First-principles data

crystal & case & functional & remark & Bader charge on the attacked Y atom [e] & QTAIM charge of the leaving O atom [e] & Bader charge of the nitrogen from the molecule [e] & Bader charge on the transferred H atom [e] \\
\hline
Y$_{2}$O$_{3}$ in non-crystalline form & reaction Y-O + NH3 → Y-NH2 + H-O of one molecule with one Y-O bond, at one 2.16 Å bond picked as typical, with the attacked Y bonded to 6 O, and the leaving O to 4 Y at angles of 87°, 100° and 105° to the bond, with the molecule beside it, before it reacts & r²SCAN+rVV10 & a learned potential made the glass; other bonds change too & 2.18 & -1.45 & -1.46 & 0.46 \\